formula & symmetry & method & result & experimental value \\
\hline
Rb3MoO3F3 & R3, rhombohedral & PBEsol & lowest zone-centre optic mode frequency (negative when imaginary) 62.64 cm⁻¹; average ε_∞ 2.578; polarization-averaged long-wavelength refractive index 1.605; extraordinary minus ordinary refractive index -0.070 & Rb3MoO3F3 (phase not stated): refractive index 1.583 (at 589 nm) \\
Ca2SrCl6 & P-62m, hexagonal & MACE-MPA-0+D3(BJ) (machine-learned potential) & lowest zone-centre optic mode frequency (negative when imaginary) -72.49 cm⁻¹ & - \\